DFT results

r2SCAN+rVV10 gives Pa(OH)5·H2O (Cm) a calculated VBM–CBM gap of 3.6 eV.
r2SCAN gives Hf2ZrCN2 (P63/mmc) a shear modulus of 193 GPa and a Young's modulus of 465 GPa.
r2SCAN gives Ir3In3Ge4 (Im-3m) a bulk modulus B0 of 129 GPa.
HSE06 gives NaLiSiB3 (R-3m) a calculated minimum direct energy gap of 2.16 eV.
HSE06 gives Sc2O2Se (P21/m) a volume of 15 Å3/atom.
a fit to the RPA's screening (on r2SCAN's bands) predicts that GeOsSe (Pmn21) has a range-separation parameter μ of 1.41 Å⁻¹.
r2SCAN+rVV10, for its lowest face gives Bi2Ge3Te6 (R-3m) a surface energy of 0.16 J m-2 and an ionization potential of the surface of 5.05 eV.
r2SCAN gives the LiCu3 (1 0 0) surface (I4/mmm) a surface energy per unit area of 1.3 J m-2.
r2SCAN gives the CdSiI2F4 (1 1 6) surface (I-4) a surface energy per unit area of 0.1 J m-2.
r2SCAN gives ThPaO4 (Fd-3m) a formation energy from the elements of -4.0 eV per atom.
HSE06 with spin-orbit coupling where it matters, at 300 K predicts that CuAl3P2Se2 (Pmc21) (carriers: holes) has a HSE06 density-of-states hole mass mdh of 1.38 mₑ.
vdW-DF-cx gives HfSeS (R3m) a calculated minimum direct energy gap of 1.47 eV.
r2SCAN+rVV10 gives the MnCr2O5 (1 1 0) surface (Cmcm) a WF of 5.3 eV.
r2SCAN+rVV10 gives La5Ni2PtGa2Si3BrF (P-3m1) a magnetization M of 0.0 μB/atom.
an optimally tuned hybrid (PBE-based) gives zinc titanium nitride (P21) a tuned SR EXX fraction of 17.3 % and a spread of the WF selected for tuning of 1.62 Å².
r2SCAN gives a neutral Ni vacancy in W2NiPt3 (Pmmn) (Ni-rich) a defect formation energy of 2.3 eV.